Simulation summary

HSE06+D3 gives a freestanding sheet of LaHBr₂ [P6₃/mmc] (2 ML) a height between the outermost atoms of 11.05 Å and a mean spacing of the layers of 7.167 Å. AM05 gives a (100) slab of Ca₂Au₂Cu [Immm] (d_slab = 8.4 Å) a work function of 2.63 eV. PBEsol predicts that As substituting for O (4-fold site) in fergusonite LuNbO4 [C2/c] (1 in 16) has a net spin moment of the cell of 1 μB and a largest spin moment on one atom of 0.359 μB. vdW-DF-cx gives the Pbᵢ⁰ defect in Zr₃PbO₈ [I4̄2m] (simulation box of 24 atoms) a calculated widest gap near the Fermi level of 1.412 eV and a calculated gap between filled and empty levels of 1.412 eV. r2SCAN predicts that the Pb(In) defect (site 6 of 7) in In₇GaAs₆Sb₂ [Pm] (1/14 substitution) has a substitution energy of 1.18 eV. MS0 predicts that a (010) slab of IrRh [Pmmn] (d_slab = 11.4 Å) has a calculated band gap of 0.00 eV. MACE-MPA-0 (machine-learned potential) predicts that Hf₄MnRh₃ [P4/mmm] has a volume of 17.0 Å³/atom. HSE06 predicts that a (100) slab of Mn₂Zr₂CGe₂ [I4/mmm] (d_slab = 5.7 Å) has a density of states within about 0.2 eV of the Fermi level of 0.371 states/eV per atom, a spin polarisation near the Fermi level of -23.31 % and a largest spin moment on one atom of 3.967 μB. HSE06 gives a (001) slab of CoSb2-type IrN₂ (d_slab = 6.9 Å) a calculated band gap of 0.00 eV. r2SCAN predicts that the Hᵢ⁰ defect in TiWMn₄ [F4̄3m] (simulation box of 24 atoms) has a largest shift of a host atom of 0.095 Å. MS-PBEl gives the Co(Cu) defect in Cu₂Al₂SSe₃ [C2] (doped with 25% cobalt) a net spin moment of the cell of 2 μB and a largest spin moment on one atom of 1.826 μB. SevenNet-0 (machine-learned potential) gives CsLiTeCl₆ [P312] a shear modulus (Hill average) of 4.95 GPa, a Young's modulus (Hill average) of 13.37 GPa, an elastic constant C11 of 23.34 GPa, an elastic constant C12 of 13.03 GPa, an elastic constant C13 of 11.52 GPa and an elastic constant C33 of 17.91 GPa. PET-OMat-S (machine-learned potential) gives the v(In)⁰ defect (site 5 of 7) in In₇N₆As [P1] (28-atom simulation cell, with respect to the elemental phases) a defect formation energy of 2.44 eV. HSE06 gives the Ga(Si) defect in orthorhombic Ba₂SiO₄ [Pnma] (1/4 substitution) (remark: doubtful: it includes the strain energy of another functional's geometry) a substitution energy of 6.74 eV. HSE06 predicts that the (110) surface of MnIrCoAl [F-43m] (8.3 Å film) has a net moment of 1.39 μB/atom. PBEsol gives the v(O)⁰ defect (next to 1 Ge and 1 Si) in GeSiO₄ [P222₁] (24-atom simulation cell, with respect to the elemental phases) a defect formation energy of 3.93 eV.